DFT results

Q: What does DFT (PBEsol) give for o-Hf₀.₅Zr₀.₅O₂ (Pca2₁, polar) with 6.25% of O sites vacant and uncompensated (fully relaxed, single Hf₁₆Zr₁₆O₆₀ SQS) (remark: not checked against measurements)?
A: The calculated energy band gap (counting any defect levels) is 1.3 eV.

Task: estimate the ωB97M-V//ωB97X-D3(BJ) result for gaseous NI (name: nitrogen monoiodide) (remark: spin-contaminated).
Answer: weight of I-centered 5p orbitals in the vertical-ionization hole orbital 75 %, weight of N-centered 2p orbitals in the vertical-ionization hole orbital 24 % and rms radius of the hole orbital for vertical ionization 1.6 Å

Q: What does B2GP-PLYP-D3(BJ)//ωB97X-D3(BJ) give for the gas-phase ion-pair formation e⁻ + Si(NH2)(NMe2)2 → Si(NMe2)2⁺ + NH2⁻ + e⁻ (remark: not checked against measurements)?
A: The thermodynamic threshold energy at 0 K is 9.22 eV.

Q: What does r2SCAN on r2SCAN+rVV10 geometries give for an F atom (in F4W; bonded to W; one of 3 alike) of reacted WF6 (split into F4W (on Al and O) and 2 × F (on Al)) on clean α-Al₂O₃(0001) surface (adsorbate coverage of 0.73 per nm²) (remark: other products may be lower; less sure, as electrons probably drifted into a level that the hole pulls down)?
A: The F Bader charge (core-hole state, incl. hole charge) is 0.05 e and the core-hole-induced increase in the adsorbate's Bader electron count (overestimates CT) is 0.37.

Q: What does DD-RSH-CAM give for I replacing S in tungstenite (tungsten disulfide) (P6₃/mmc, No. 194) (remark: a charge may not be stable; this method missed its lab check)?
A: The lower limit of the stable charge states is -1 e.

Q: What does transition-state theory on ωB97M-V//PBE0-D3(BJ) give for the gas-phase reaction In(NHMe)3 → InH(NHMe)2 + HN=CH2 (remark: not checked against measurements)?
A: The log10 of the HPL rate constant k∞ in s⁻¹ at 200 °C is -5.8, the log10 of the HPL rate constant k∞ in s⁻¹ at 300 °C is -2.5 and the log10 of the HPL rate constant k∞ in s⁻¹ at 400 °C is -0.1.

Q: What does RPBE give for a single Cu adatom at an Mg-substituted B-type step of Cu(111), with every second edge atom replaced by Mg (remark: the same calculation in r2SCAN+rVV10 missed its lab check on barriers; the adatom is metastable, as it's lower once it enters or rearranges the surface; the added element's arrangement is assumed)?
A: The migration barrier on the upper terrace, by hopping is 0.085 eV, the step-edge diffusion barrier (hopping along the step's foot) is 0.435 eV, the hopping barrier for interlayer transport down the step, measured from the upper-edge site is 0.487 eV, the additional step-edge barrier for hopping down, taken as descent saddle energy minus terrace saddle energy is 0.230 eV, the exchange barrier for interlayer transport down the step, measured from the upper-edge site is 0.120 eV and the EES (exchange), descent saddle relative to terrace saddle is -0.137 eV.

Q: What does CCSD(T)//ωB97X-D3(BJ) give for the CO⁺ + Mo(PH₃) + 2e⁻ fragmentation channel of gas-phase Mo(CO)(PH₃) under electron impact (remark: not checked against measurements; some of this molecule's thresholds have a large triples correction; a ground state's spin is unsure; a species has a lower, rearranged form; the neutral has a lower form)?
A: The thermodynamic threshold energy at 0 K is 15.33 eV.

Q: What does ωB97M-V/SMD//B3LYP-D4 give for the attack of H₃PO₄(aq) that breaks the Si–N bond of Si(NHSiH₃)₃-NH₂ (a cluster representing silicon nitride) (3 additional explicit water molecules, 1 M etchant, associative mechanism) (remark: this method missed its lab check)?
A: The Gibbs free energy of the product complex relative to the separated reactants at 25 °C is -79.2 kJ mol⁻¹.

Q: What does rev-vdW-DF2 give for the reaction Mo((CH3)3CN)2(N(CH3)2)2(g) + 4 SiH3Cl(g) → MoSi2(s) + (CH3)3CNH2(g) + CH3C(CH2)CH3(g) + 2 CH3NCH2(g) + 2 SiCl2(g) + 5 H2(g) + NH3(g) (remark: this method missed its lab check, putting depositions too far uphill)?
A: The ΔE_elec of reaction is 2.40 eV, the Gibbs free energy of reaction at 200 °C and 1 bar partial pressure of each gas is -2.41 eV, the Gibbs free energy of reaction at 300 °C and 1 bar partial pressure of each gas is -3.34 eV and the Gibbs free energy of reaction at 400 °C and 1 bar partial pressure of each gas is -4.28 eV.

Task: estimate the r2SCAN meta-GGA result for an H atom (of a hydroxyl; nearest O at 0.986 and 1.80 Å; its O has In at 2.22 Å (which has 5 O), In at 2.30 Å (6 O), In at 2.45 Å (6 O)) at interstitial H (charge +1; as a hydroxyl; nearest metals In at 2.6 Å, Ga at 2.6 Å, In at 2.6 Å, Ga at 2.6 Å and In at 2.9 Å) in amorphous In-Ga-Zn-O (In:Ga:Zn = 2:1:1) (remark: such values missed their lab check, which had only other elements; a learned potential made the glass; includes a lasting rearrangement of the glass).
Answer: NQCC C_Q for ²H 0.233 MHz and asymmetry parameter η of the electric field gradient tensor 0.10

Task: estimate the HSE06 hybrid DFT result for O-vacancy-assisted migration of O-site F in rock-salt magnesium oxide (path: the lowest for long-range travel, charge +1) (remark: a rival form or path lies close; not checked against measurements).
Answer: ΔP_min, lowest principal value of the transition-state elastic dipole tensor less the orientational average of the ground-state one (P > 0 for expansion) 6.9 eV, second-largest eigenvalue of the migration dipole tensor P_sad − ⟨Pgs⟩, ground state averaged over its orientations, positive sign for dilation 10.0 eV and highest principal value of the activation elastic dipole tensor (saddle point minus orientation-averaged ground state, positive for expansion) 15.6 eV

Q: What does rev-vdW-DF2 give for adsorbed CO₂ on Si-terminated NiSi₂(111) (remark: this method missed its lab check)?
A: The binding energy to the surface (negative if bound) is -0.27 eV and the formation energy referenced to gas-phase H₂O, CH₄ and H₂ is 1.71 eV.

Q: What does ωB97M-V//r2SCAN+rVV10 give for SiCl₄ on clean β-Si₃N₄(0001) (coverage 0.67 per nm², reacted: split into SiCl3 (on N and Si) and Cl (on Si), 1 Si-Cl bond opened) (remark: not checked against measurements; the surface is metastable, as it has a lower form; other products may be lower)?
A: The reactive adsorption energy from the gas (negative if exothermic) is -3.50 eV.

Task: estimate the r2SCAN+rVV10 result for the band of the antisymmetric C-H stretch of CH3 bonded to N (the lower in wavenumber of 2 such; one mode per cell) at the reacting site after the step O-H* + SiMe3(NMe2) → O-SiMe2(NMe2)* + CH4 on amorphous SiO2 with 4.1 OH per nm² (1.5 nm² cell) (remark: such values missed their lab check in r2SCAN+rVV10; one small patch, and a learned potential made the glass; noisy force constants; the product may have lower forms).
Answer: harm. freq. 3050 1/cm, anharmonic wavenumber estimated from a Morse potential 2923 1/cm and harmonic frequency with H replaced by D 2258 1/cm

Q: What does ωB97M(2)//PBE0-D3(BJ) give for the gas-phase reaction Fe(C4H6)(CO)3 → Fe(CO)3 + butadiene (C4H6: butadiene) (remark: not checked against measurements; far from the other functionals)?
A: The bond dissociation enthalpy (BDE) at 298 K is 403.7 kJ mol⁻¹.

Q: What does RPBE//rev-vdW-DF2 give for the reaction tmeda* + O* → CH3N(CH3)CH2CHN(CH3)CH3* + OH* on Ni(111) (tmeda: tetramethylethylenediamine) (remark: not checked against measurements)?
A: The reaction energy with each species adsorbed separately is 0.19 eV.

Q: What does r2SCAN+rVV10 give for a free-standing (001) film of 6 cation layers cut from tetragonal (P42/nmc) HfO2 (indexed on a 3.6 × 3.6 × 5.2 Å cell, with 1 HCl taken up on each face per 25 Å² cell) (remark: not checked against measurements; the film left that phase as it relaxed, and what it became depends on the search; sensitive to the arrangement of H; the k-mesh can miss a band edge)?
A: The IP (surface with the higher vacuum level) is 7.91 eV, the ionization energy of the surface with the lower vacuum level is 7.68 eV, the higher-vacuum-level-side electron affinity is 3.81 eV, the electron affinity of the surface with the lower vacuum level is 3.58 eV and the calculated energy band gap (counting any surface states) is 4.1 eV.

Task: estimate the ωB97M-V/C-PCM//B3LYP-D4 result for the silicon-germanium bond oxidation reaction between HO₂⁻(aq) and Si(OSiH₃)₂(GeH₃)-GeH₃ (cluster representation of SiGe with its native oxide on top) (1 M etchant, +3 explicit H2O, multi-step oxidation) (remark: this method missed its lab check).
Answer: ΔG(separated reactants → reactant complex) at 25 °C 32.0 kJ mol⁻¹, ΔG(INT) vs. separated reactants (adduct, 25 °C) -19.4 kJ mol⁻¹, TS2 free energy at 25 °C referenced to infinitely separated reactants (Ge-O bond making, Si-Ge and O-O bond breaking) 2.4 kJ mol⁻¹ and Gibbs free energy of the product complex relative to the separated reactants at 25 °C -477.0 kJ mol⁻¹

Task: estimate the ωB97M-V//ωB97X-D3(BJ) result for V(O)H₂⁻(g) → VH₂(g) + O⁻(g) (remark: not checked against measurements; unsure, as CCSD(T) disagrees).
Answer: E_diss at 0 K 6.56 eV

Q: What does r2SCAN meta-GGA give for Ru impurity in molybdenum monocarbide (MoC) (P-6m2, No. 187) (chemical potentials bounded by the elemental phases or spontaneous vacancy formation, competing compounds not considered) (remark: this method missed its lab check; may not be converged with the cell's size; this route is in doubt)?
A: The equilibrium activation energy for diffusion by the C vacancy mechanism, relative to its most stable site (Mo-rich limit) is 8.98 eV and the equilibrium activation energy for diffusion by the C vacancy mechanism, relative to its most stable site (C-rich limit) is 10.26 eV.

Q: What does HSE06 on r2SCAN geometries give for an H atom (neighbours Zn at 1.97 Å (which has 4 O); nearest O at 2.06 and 2.45 Å) with the most spin in its sphere at interstitial H (charge 0; as H on metal; nearest metals Zn at 2.0 Å, Ga at 2.5 Å, Zn at 2.6 Å, Ga at 2.8 Å and Ga at 3.2 Å) in amorphous form of InGaZnO₄ (remark: a learned potential made the glass; the structure isn't a minimum in HSE06; this form is never the stable one in HSE06)?
A: The Fermi contact term of the ¹H hyperfine interaction is 1142 MHz, the ¹H hyperfine coupling tensor principal component (smallest in magnitude) is 1136 MHz, the A_mid(¹H) (hyperfine principal value of intermediate magnitude) is 1143 MHz and the ¹H A-tensor principal value (largest by absolute value) is 1146 MHz.

Task: estimate the r2SCAN + T-matrix result for Y on a lattice site in alpha-germanium (charge state -1, Y relaxed off-center) (remark: not checked against measurements; rough, as an atom is too loosely held to be harmonic).
Answer: frequency of resonant phonon scattering 1.0 THz

Task: estimate the optB88-vdW//rev-vdW-DF2 result for the reaction of adsorbed TiF with adsorbed H to give adsorbed Ti and adsorbed HF on the Al-terminated (110) surface of Al₃Ti (remark: the same calculation in rev-vdW-DF2 missed its lab check; a lower minimum lies just before the saddle).
Answer: Ea relative to separately adsorbed reactants 2.47 eV